Simulation summary

crystal & symmetry & system & functional & remark & result & expt. \\
\hline
scandium sesquioxide & R$\bar{3}$, No. 148 & - & r2SCAN & - & lowest ω$_{opt}$(Γ) (< 0 if imaginary) 195.0 cm⁻¹; average lattice thermal conductivity at room temperature 11.71 W/mK; in-plane (⊥ c) lattice thermal conductivity at room temperature 13.34 W/mK; c-axis lattice thermal conductivity at room temperature 8.460 W/mK; direction-averaged lattice contribution to the thermal conductivity at room temperature with every element isotopically pure 11.71 W/mK & Sc2O3 (Ia-3): thermal conductivity 18 W/(m K) (single crystal, undoped); Sc2O3 (cubic, Ia-3): thermal conductivity 18 W/(m K) \\
LuPt3B & P4mm & - & r2SCAN & - & N(E) within ~0.2 eV of E$_{F}$ 0.176 states/eV per atom; Drude ħω_p (rms average over x, y and z) 4.568 eV; ω$_{p}$ (basal plane) 4.439 eV; intraband plasma frequency ω$_{p}$ (E ∥ c) 4.816 eV; bulk resistivity × MFP, directional mean 21.26 10⁻¹⁶ Ω m²; (ρλ)_ab 22.90 10⁻¹⁶ Ω m² & - \\
Ni6BiSb & Cmmm & - & LDA & - & N(E) within ~0.2 eV of E$_{F}$ 0.818 states/eV per atom & - \\
cubic double perovskite strontium magnesium molybdenum oxide & - & - & PBEsol & - & average high-frequency dielectric constant 4.891; direction-averaged n(0) 2.212; birefringence (n$_{e}$ − n$_{o}$) 0.000 & - \\
BaSrCu2S2F2 & P4mm & +2.4% shear strain between [110] and [001] & r2SCAN+D4 & without LO-TO splitting & highest phonon wavenumber at q = 0 (without LO–TO splitting) 315 cm⁻¹ & - \\
Ag3Si2 & R-3m & - & HSE06 & - & bulk modulus K 98 GPa & - \\
AuCu2SbS4 & I-42m & +2% uniaxial strain along [001], other dimensions held & r2SCAN & without LO-TO splitting & highest phonon wavenumber at q = 0 (without LO–TO splitting) 308 cm⁻¹ & - \\
AuGaS$_{2}$ & R$\bar{3}$m, No. 166 & - & PET-OMAD-S (machine-learned potential) & - & Voigt–Reuss–Hill shear modulus 19.06 GPa; aggregate Young's modulus Y (VRH) 52.78 GPa; single-crystal elastic constant C11 91.55 GPa; single-crystal elastic constant C12 39.48 GPa; single-crystal elastic constant C13 52.09 GPa; single-crystal elastic constant C33 319.6 GPa & - \\
CaSrMgMoO6 & F-43m & - & MS0 & - & mean atomic volume 12.1 A^3/atom & - \\
NiCr2SnO6 & R3 & - & r2SCAN & - & theoretical energy band gap 2.33 eV & - \\
CoFCl & P2$_{1}$/m, No. 11 & - & HISS & - & highest spin moment of any atom 2.707 Bohr magnetons & - \\
IrNiCu$_{2}$Al$_{4}$ & Pmmm, No. 47 & - & r2SCAN & - & mean atomic volume 12.8 A^3/atom & - \\
Pd$_{8}$Te & I4/mmm, No. 139 & -2% uniaxial deformation along [001] & r2SCAN & - & unit-cell edge length a 8.393 Å; c-axis lattice parameter 3.971 Å; D$_{calc}$ 11.62 g/cm^3; mean nearest-neighbour (NN) spacing 2.777 Å; shortest Pd–X distance (X in the first shell) 2.770 Å; d$_{max}$ from Pd to its first coordination shell 2.827 Å & - \\
Al$_{5}$Si & P$\bar{6}$2m, No. 189 & - & MS0 & - & N(E) within ~0.2 eV of E$_{F}$ 0.448 states/eV per atom & - \\
Ga3AlPAs3 & Pmm2 & +0.5% biaxial strain in the (001) plane & revM06 & - & theoretical smallest direct gap 3.249 eV & - \\
Cd$_{2}$Zn$_{5}$Te$_{7}$ & R3m, No. 160 & - & PBE0 & - & theoretical energy band gap 2.40 eV & - \\
Zn3CdAl2P2N8 & P1 & - & PBEsol & - & mean atomic volume 10.8 A^3/atom & - \\
Si5C4Ge & I-4 & - & PET-MAD-S 1.6 (machine-learned potential) & - & Voigt–Reuss–Hill shear modulus 144.1 GPa; aggregate Young's modulus Y (VRH) 340.4 GPa; single-crystal elastic constant C11 337.6 GPa; single-crystal elastic constant C12 83.97 GPa; single-crystal elastic constant C13 111.7 GPa; single-crystal elastic constant C33 313.8 GPa & - \\
MgZnSe$_{2}$ & P$\bar{4}$m2, No. 115 & - & r2SCAN & - & mean atomic volume 24.4 A^3/atom & - \\
InAl$_{3}$N$_{4}$ & P3m1, No. 156 & +1.6% (0001) biaxial strain & r2SCAN & - & unit-cell edge length a 3.254 Å; c-axis lattice parameter 10.37 Å; D$_{calc}$ 4.396 g/cm^3; mean nearest-neighbour (NN) spacing 1.915 Å; shortest In–X distance (X in the first shell) 2.076 Å; d$_{max}$ from In to its first coordination shell 2.203 Å & - \\
scandium monogermanide & Cmcm, No. 63 & - & r2SCAN+SOC & - & mean atomic volume 19.1 A^3/atom & - \\
CuAl2-type CuIn$_{2}$ & I4/mcm, No. 140 & - & sX-LDA & - & N(E) within ~0.2 eV of E$_{F}$ 0.278 states/eV per atom & - \\
TlHGeF6 & P1 & - & LDA & doubtful: it includes the strain energy of another functional's geometry & ΔH$_{f}$ -2.29 eV per atom & - \\
Bi$_{4}$S$_{4}$Br$_{2}$ICl & Fmm2, No. 42 & - & SCAN+rVV10 & - & m$_{h}$* (harmonic average over directions) 0.515 m₀ & - \\